| formula | space group | case | method | remark | result |
|---|---|---|---|---|---|
| baddeleyite-type HfO2 | - | La substituting for Hf, charge state -1 | DFT-r2SCAN | such values missed their lab check, which had only other elements; the frozen core may make Hf's shifts 10 to 20% too large | initial-state Hf 4f core-level binding energy shift relative to the pristine crystal for an atom 3.4 Å from the defect center -0.32 eV; mean Hf 4f BE shift vs. defect-free bulk in the initial-state approximation (2 atoms 3.5 Å from the defect centre, lower-valued of 2 groups at this distance) -0.28 eV; Hf 4f BE(defective) − BE(pristine), initial state only, 3-atom mean for the higher-valued of 2 kinds of site at 3.5 Å from the defect centre -0.18 eV; initial-state Hf 4f core-level binding energy shift relative to the pristine crystal for an atom 3.6 Å from the defect center -0.19 eV |
| ordered Hf0.5Zr0.5O2 | No. 7 | C substituting for O paired with an interstitial H atom, polar o-phase, (001) planes stacked Hf/Zr/Hf/Zr, q = -3, O site with 2 × d(Hf–O) of 2.13–2.25 Å and 2 × d(Zr–O) of 2.13–2.26 Å | DFT-r2SCAN | such values missed their lab check, which had only other elements; the frozen core may make Hf's shifts 10 to 20% too large | initial-state Hf 4f core-level binding energy shift relative to the pristine crystal for an atom 1.6 Å from the defect center -1.04 eV; initial-state Hf 4f core-level binding energy shift relative to the pristine crystal for an atom 2.0 Å from the defect center -0.88 eV; initial-state Hf 4f core-level binding energy shift relative to the pristine crystal for an atom 3.3 Å from the defect center -0.14 eV |
| HfSiO4 | I41/amd | Zn on Hf's site, charge -2 | DFT-r2SCAN | such values missed their lab check, which had only other elements; the frozen core may make Hf's shifts 10 to 20% too large | initial-state Hf 4f core-level binding-energy shift relative to the perfect crystal, averaged over 4 atoms 3.5 Å from the defect center -0.76 eV |